DFT (r2SCAN) run on NiCu₂Si (Fmmm, orthorhombic) finished: calculated band gap = 0.0 eV
DFT (LDA) run on MgZrN₂, film with its surfaces parallel to the (001) planes, about 11 Å thick ({11-20} on the underlying hexagonal axes) finished: calculated band gap = 1.7 eV
DFT (LDA) run on YCuBC (P4/nmm, tetragonal), (100)-oriented surface, 3.5 Å film finished: calculated band gap = 0.0 eV
hybrid DFT (HSE06) run on PbCd2STe2 (P3m1), (11-20) surface, 4.7 Å film finished: calculated band gap = 2.8 eV